BaZn(BO3)F (space group P-6), B vacancy, in the growth that favours it most by r2SCAN with HSE06 band edges (remark: further charges may be stable) => formation energy (E$_{F}$ = E$_{g}$/2) 4.63 eV
alpha-alumina (space group R$\bar{3}$c), C-for-O substitution by r2SCAN with HSE06 band edges (remark: further charges may be stable) => emission linewidth at 300 K for electron capture by the 0 charge state 0.80 eV
orthorhombic Ag$_{3}$NbSe$_{2}$S$_{2}$ (space group Cmm2), Pm-for-Ag substitution, crystallographic site 4c, frac. coords. [0.25, 0.25, 0.5] by r2SCAN+rVV10 with HSE06 band edges (remark: further charges may be stable) => ZPL position for hole capture by a center of charge 0 1.27 eV, relaxation energy for hole capture in charge state 0 0.45 eV, average phonon energy for hole capture in charge state 0 12 meV, classical barrier for nonradiative hole capture in charge state 0 0.37 eV, free-to-bound emission peak (radiative hole capture, initial q = 0) 0.81 eV, PL FWHM (300 K, hole capture, initial charge 0) 0.36 eV
Ca2IrO4 (space group Cmmm), (110) surface, ending in half a plane of Ca over O by DFT-r2SCAN => on-site magnetic moment μ of the outermost Ir atoms 0.45 μ_B